Calculated properties

r²SCAN gives the (102) surface of Ti12SnSb3 in Pmmm a surface energy of 1.68 J/m2.
PBEsol predicts that La24Ga7SbO48 in Cm has a density of 6.26 g/cm³ and an energy above competing phases of 14 meV/atom.
r²SCAN+U predicts that FeTi₅Nb₁₈O₃₆ in #143 (remark: the magnetic order is undecided) has a largest atomic moment of 3.86 μB, a magnetisation of 0.06 T, a size of the spin polarisation at Fermi level of 61 % and a lead of parallel spins over the best other order of 0.0 meV per magnetic atom.
r²SCAN gives CaAgGe in C2/m a formation energy of -0.47 eV/atom.
PBEsol predicts that Cu₂HgSnTe₄ in #121 has a bulk modulus of 51 GPa.
r²SCAN+rVV10 predicts that In2O3 in Pbcn has a calculated band gap of 1.59 eV. Experimentally, In2O3 (Ia-3) has a band gap of 2.8 eV (indirect).
r²SCAN+rVV10 predicts that InAsO₃ in #160 has a magnetic moment of 0.00 μB/atom.
r²SCAN+rVV10 predicts that Hf2Ti3Ge4 in P21/c has a magnetic moment of 0.00 μB/atom.